Computed values

formula; space group; system; theory; remark; result
Zr2SnSiTe2; P-4m2; -; hybrid DFT (HSE06); -; calculated energy gap between occupied and unoccupied states 0.000 eV
CsCl-type TiBe; -; neutral Ti on the Be site, 64-atom simulation cell; BEEF-vdW; doubtful: the moment doesn't fit the electron count, so bands are partly filled on this k-mesh; calculated energy gap between occupied and unoccupied states 0.000 eV
In4Al3As4Sb3; Cm; Sn substituting for Al (next to 3 As and 1 Sb), 1 in 9; DFT-PBEsol; -; calculated energy gap between occupied and unoccupied states 0.000 eV
Ga2CdO4; P-42m; neutral Cd vacancy, 28-atom simulation cell; DSH; -; "calculated energy gap between occupied and unoccupied states 3.329 eV; total spin moment per cell 2 Bohr magnetons; largest on-site spin moment 0.483 Bohr magnetons"
PdSe2; Pa-3; In substituting for Pd, 1 in 8; DFT (r2SCAN); -; calculated energy gap between occupied and unoccupied states 0.000 eV
Sn3CdPb3Te7; P1; neutral Cd on the Te site (site 4 of 7), 28-atom simulation cell; hybrid DFT (HSE06); -; calculated energy gap between occupied and unoccupied states 0.000 eV
AlCoLa2O6; R-3; Co-site Zn, site fraction 1/4; DFT (r2SCAN); -; calculated energy gap between occupied and unoccupied states 0.000 eV
Ta3Ba4LiO12; Im-3m; neutral Li on the Ta site, 40-atom simulation cell; hybrid DFT (HSE06); -; "calculated energy gap between occupied and unoccupied states 0.000 eV; total spin moment per cell 4 Bohr magnetons; largest on-site spin moment 0.715 Bohr magnetons"
Nb5TaAs2P4; P1; neutral As vacancy (site 1 of 2), 48-atom simulation cell; rev-vdW-DF2; -; calculated energy gap between occupied and unoccupied states 0.000 eV
TlSe-type In0.5Ga0.5Te; -; In-site P, site fraction 1/8; DFT (r2SCAN); -; calculated energy gap between occupied and unoccupied states 0.000 eV
GaS; R-3m; Ga-site Ru, site fraction 1/14; rVV10; -; calculated energy gap between occupied and unoccupied states 0.000 eV
Nb2Cu3O8; P-1; O-site Cl (site 3 of 4), x_Cl = 12.5%; hybrid DFT (HSE06); not the ground state; "calculated energy gap between occupied and unoccupied states 0.895 eV; total spin moment per cell 2 Bohr magnetons; largest on-site spin moment 0.764 Bohr magnetons"
orthorhombic CuGeO3; -; -; MS-PBEl; not the ground state; calculated energy gap between occupied and unoccupied states 0.000 eV
cubic InAs; F-43m; In-site Re, x_Re = 6.25%; hybrid DFT (HSE06); -; calculated energy gap between occupied and unoccupied states 0.337 eV
Sb4Te3; R-3m; -; HISS; -; calculated energy gap between occupied and unoccupied states 0.109 eV
CaSbO4; P-1; O-site F (site 2 of 4), site fraction 1/16; DD-PBE0; -; "calculated energy gap between occupied and unoccupied states 2.580 eV; total spin moment per cell 1 Bohr magnetons; largest on-site spin moment 0.361 Bohr magnetons"
rhombohedral BaBiO3; R-3; Zr substituting for Bi (site 1 of 2), 1 in 8; HLE16; -; calculated energy gap between occupied and unoccupied states 0.000 eV
InZnNO; Pmc2_1; In-site Ga, site fraction 1/8; DFT-PBEsol; -; calculated energy gap between occupied and unoccupied states 0.000 eV
ordered SnS0.75SeTe0.25; R3m; neutral S vacancy, 24-atom simulation cell; PBEsol+D3(BJ); -; calculated energy gap between occupied and unoccupied states 0.000 eV
RbKAuSb; Amm2; Sn substituting for Sb (10-fold site), 1 in 8; HSE12; -; "calculated energy gap between occupied and unoccupied states 0.715 eV; total spin moment per cell 1 Bohr magnetons; largest on-site spin moment 0.187 Bohr magnetons"
Al2Ga3In2Sb7; Imm2; neutral Al interstitial, 28-atom simulation cell; HSE12; -; calculated energy gap between occupied and unoccupied states 0.000 eV
TlNaRb2F6; Fm-3m; Tl-site Pb, site fraction 1/4; GW (G0W0 from r²SCAN); -; calculated energy gap between occupied and unoccupied states 3.180 eV
Ga7AlAsSb7; R3m; -; hybrid DFT (HSE06); -; calculated energy gap between occupied and unoccupied states 0.053 eV
ordered Ge0.5625Si0.4375; R3m; -; GFN1-xTB (tight binding); -; calculated energy gap between occupied and unoccupied states 0.000 eV